First-principles data

When a neutral selenium vacancy (Vac_Se) (site 3 of 4) in trigonal W3VS4Se4 (space group P3m1) (36-atom cell, from the pure elements) is calculated with rVV10, the E_f is 2.48 eV. When a neutral silicon vacancy (V_Si) (site 1 of 2) in tetragonal LuSi2NbO8 (space group I-4) (60-atom cell, from the pure elements) is calculated with WC (remark: doubtful: it includes the strain energy of another functional's geometry), the E_f is 12.52 eV. When a neutral Sb vacancy (site 2 of 2) in Ga7As5Sb2 (space group Cm) (42-atom cell, from the pure elements) is calculated with SevenNet-l3i5 (machine-learned potential), the E_f is 1.78 eV. When a neutral niobium vacancy (V_Nb) (next to 1 Ge, 4 Nb, 4 Ni and 4 Si) in tetragonal Nb2Ni2GeSi (space group P4mm) (24-atom cell, from the pure elements) is calculated with HSE06 (remark: doubtful: it includes the strain energy of another functional's geometry), the E_f is 3.50 eV. We ran r2SCAN+SOC on a neutral platinum-on-aluminum antisite defect (Pt_Al) (site 2 of 2) in tetragonal NbPt12Al3 (space group P4/mmm) (32-atom cell, from the pure elements) (remark: doubtful: it includes the strain energy of another functional's geometry) and found that its E_f is 3.08 eV. We ran r2SCAN on a neutral nitrogen vacancy (V_N) (next to 1 Al and 3 Ga) in trigonal AlGaN2 (space group P3m1) (32-atom cell, from the pure elements) and found that its E_f is 4.45 eV. When a neutral copper vacancy (V_Cu) (site 3 of 5) in orthorhombic NiCu5 (space group Amm2) (36-atom cell, Ni-rich) is calculated with optB88-vdW (remark: doubtful: it includes the strain energy of another functional's geometry), the E_f is 0.77 eV. When a neutral chlorine vacancy (V_Cl) in matlockite-type CaFCl (under +1.2% of biaxial strain in the (001) plane, 24-atom cell, from the pure elements) is calculated with PBEsol, the E_f is 4.46 eV. When a neutral arsenic-on-gallium antisite defect (As_Ga) (site 2 of 3) in monoclinic InGa3Al4As8 (space group Pm) (32-atom cell, from the pure elements) is calculated with LDA (remark: doubtful: it includes the strain energy of another functional's geometry), the E_f is 1.81 eV. We ran WC on a neutral bromine vacancy (V_Br) (site 3 of 3) in triclinic Li2TlMnBr6 (space group P-1) (30-atom cell, from the pure elements) (remark: doubtful: it includes the strain energy of another functional's geometry) and found that its E_f is 1.20 eV. We ran MACE-MPA-0 (machine-learned potential) on a neutral Co vacancy (9-fold site) in Hf3Co3Ga (space group Cmcm) (42-atom cell, from the pure elements) and found that its E_f is 1.89 eV. We ran HSE06 on a neutral indium vacancy (V_In) (site 1 of 3) in orthorhombic InAlPSb (space group Pmm2) (24-atom cell, from the pure elements) (remark: doubtful: it includes the strain energy of another functional's geometry) and found that its E_f is 1.94 eV.